Calculated properties

We ran PET-OMat-S (machine-learned potential) on CoNi2 (space group P-3m1) and found that its average volume per atom is 10.8 A^3/atom.